Computed values

(10-10) α-quartz SiO2 bearing 7.6 vicinal OH groups per nm², etch step (*O)SiF3 + HF(g) + NH3(g) → *OH + NH3(g) + SiF4(g) (HF breaking the last Si-O back bond, with NH3 as the proton's relay; once the site has reacted with 2 HF), 1.31 nm² cell | HSE06-D3(BJ)//r2SCAN+rVV10 with a CCSD(T) cluster correction (remark: not checked against measurements; a proton is already shared or passed in the adsorbed state) | co-adsorption energy of both molecules before reaction (negative if bound): -1.50 eV